Simulation summary

Br2 Co1 F2 K2 in No. 12 (-1% biaxial strain in the (001) plane) was studied in r2SCAN, where its atomic volume equals 22.4 Å^3/atom.